Computed values

[LC-ωPBE-D3(BJ)/SMD//B3LYP-D4] cleavage of the Si–O bond by NH3 in water for the Si(OSiH3)2F-OSiH3 cluster model of SiO2, 3 added explicit waters, c(etchant) = 1 mol/L, along the associative path (remark: this method missed its lab check; the vibrations don't confirm a saddle): relative Gibbs energy of TS4 (Si-O bond breaking, 25 °C, separated reactants set to zero) = 70.6 kJ/mol
[DFT-r2SCAN] amorphous 5:1:3 indium-gallium-zinc oxide, Ga atom (bonded to 4 O; 2.38 Å from the defect) at interstitial H (charge -1; as a hydroxyl; nearest metals Ga at 2.4 Å, In at 2.4 Å, In at 2.7 Å, Ga at 2.9 Å and In at 2.9 Å) (remark: such values missed their lab check; a learned potential made the glass; the structure isn't a minimum in HSE06; metals trap two of the electrons, and in HSE06 such forms are almost never as stable as charge +1; includes a lasting rearrangement of the glass): gallium-71 quadrupolar coupling C_Q = 16.9 MHz, EFG tensor asymmetry = 0.74
[DFT-r2SCAN] R3m InGaZnO4 with 11.1% of the Ga atoms replaced by Ta (1.4×10²¹ cm⁻³), ordered uncharged dopants in a crystal with separate gallium and zinc layers, r2SCAN-optimized lattice of the undoped material, spin-orbit effects ignored (remark: not checked against measurements): electron Fermi energy (EF − Ec) from the unperturbed host band structure at the same carrier concentration = 1.875 eV, rigid-band DOS at EF of the host at the same n-type carrier concentration = 3.1e+21 per eV per cm³
[ωB97M-V//PBE0-D3(BJ)] gas-phase reaction Ga(tBu)3 + NH3 → Ga(tBu)2(NH2) + isobutane (remark: not checked against measurements): ΔrH(298 K) = -87.1 kJ/mol, free energy change ΔG for the reaction at 298 K, 1 bar = -98 kJ/mol, free energy change ΔG for the reaction at 500 K, 1 bar = -106 kJ/mol, free energy change ΔG for the reaction at 700 K, 1 bar = -113 kJ/mol
[DFT-r2SCAN] amorphous 4:2:3 indium-gallium-zinc oxide, Zn atom (bonded to 4 O; to 5 O without the defect; 2.10 Å from the defect) at an O vacancy holding two H (charge +2; as one H on metal and a hydroxyl; the missing O was bonded to 3 In and 1 Zn; nearest metals In at 2.0 Å, Zn at 2.1 Å, In at 2.3 Å, In at 2.7 Å and Ga at 3.1 Å) (remark: not checked against measurements; a learned potential made the glass; without the cell's charged background, about 0.2 eV higher per unit of positive charge; with the core hole its sign may differ): initial-state Zn 1s binding energy relative to the average for zinc in the defect-free film = 0.16 eV, Zn 1s binding energy shift in the initial-state approximation, relative to the same atom without the defect = 0.69 eV
[r2SCAN-D4//PBE0-D3(BJ)] gas-phase reaction Mo(C2Me2)(CO)5 → Mo(C2Me2)(CO)4 + CO, C2Me2: 2-butyne (remark: this method missed its lab check): BDE at 298 K = 105.5 kJ/mol
[optB86b-vdW on r2SCAN geometries] NiAl (Pm-3m), vacancy-assisted tungsten migration, occupying the Ni lattice site, associated with a missing Ni atom (remark: not checked against measurements): binding energy of the solute–vacancy pair (positive values mean binding) = 0.11 eV
[rev-vdW-DF2] WOCl4 on Ir(111) precovered with 0.25 ML O in fcc sites, (2×2) cell, molecular adsorption, coverage 0.98 nm⁻² (remark: not checked against measurements; partly dissociated, with a bond stretched by over 18%; at best metastable, as a reacted form is lower in r2SCAN+rVV10; a bond of the surface opens): adsorption energy (negative if bound) = -2.34 eV
[HISS] beta-Ga2O3 (C2/m), nitrogen dopant on an oxygen site, O site surrounded by 3 Ga atoms averaging 1.87 Å away, m_tot(q = 0) = 1 μB, m_tot(q = -1) = 0 μB, q = -1 not in its ground-state configuration: configuration coordinate displacement ΔQ for the 0/-1 transition = 2.02 amu^½ Å, largest atomic displacement between the 0 and -1 charge states = 0.17 Å
[r2SCAN+rVV10] initially clean InP(110) with 0.7 adsorbed HCl molecules per nm², 1.47 nm² slab cell: mean Bader charge of added H bonded to 1 P = -0.48 e, ⟨d(H–P)⟩ for added H bonded to 1 P = 1.417 Å
[RPBE//r2SCAN+rVV10] hydroxylated anatase TiO2(001) with a terminal OH coverage of 4.7 per nm², in which 0.8 OH per nm² have been replaced by Cl, reaction OH(surface) + HCl(g) → Cl(surface) + H2O(g), 1.28 nm² slab cell (remark: not checked against measurements; a rebuilt layer, which a real surface needn't reach): average ΔE of reaction over the coverage range from zero to the present coverage = -0.15 eV
[DFT-HSE06] W on Ga's site with added F near the interface of amorphous SiO2 on amorphous InGaZnO4 (model 2), depth in a-InGaZnO4 = 2.5 Å, relative to interface 1 (remark: one site in one model): total spin magnetisation in charge state +1 = 1 μ_B, Hirshfeld spin on the main spin-bearing atom, W, q = +1 = 0.77 μ_B